| crystal | space group | system | method | remark | result |
|---|---|---|---|---|---|
| β-phase Si₃N₄(0001) at coverages of 6.0 NH₂ nm⁻² and 6.0 NH nm⁻² | - | reaction N-SiH(NMe2)2* + N → N-Si(NMe2)2* + NH (hydrogen abstraction by a radical; following N-H* + SiH(NMe2)3 → N-SiH(NMe2)2* + HNMe2; the grafted Si is bonded to one NH of the surface), in-plane supercell area of 1.50 nm² | RPBE//r2SCAN+rVV10 | not checked against measurements | ΔE from infinitely separated reactants to infinitely separated products 0.09 eV; reaction energy ΔE at the best site sampled, with reactants and products at infinite separation 0.09 eV; reaction energy from isolated reactants to adsorbed products (before desorption) 0.10 eV; volatile by-product desorption energy -0.01 eV |
| O/Ir(100) with 10.2 O atoms nm⁻² adsorbed on the originally clean surface | - | removal of one surface atom as IrO3(g), surface area of 1.18 nm² per cell | RPBE//r2SCAN+rVV10 | not checked against measurements; a rebuilt layer, which a real surface needn't reach; an upper bound | lowest removal energy found among the sites, with any ligands supplied by the surface 2.20 eV |
| regular Si-Si bond with added NH near the interface of Si4O5N2 on Si(001) | - | a-Si₄O₅N₂ side of interface 2, d = 0.1 Å | r2SCAN meta-GGA | one site in one model; shallow levels aren't counted; a lower structure may be missing; the passivant doesn't stay bonded at the defect; the defect moves or rebonds away from this site | charge state of lowest formation energy over the whole Si band gap 0.00 e |
| CoSi2 | Fm-3m | Zn on Si's site, rich limits set by the pure elements or spontaneous vacancies, ignoring other compounds | optB86b-vdW on r2SCAN geometries | not checked against measurements | defect formation energy of dissolved Zn, Co-rich chemical potentials, bulk Zn reference 0.53 eV; defect formation energy of dissolved Zn, Si-rich chemical potentials, bulk Zn reference 1.20 eV |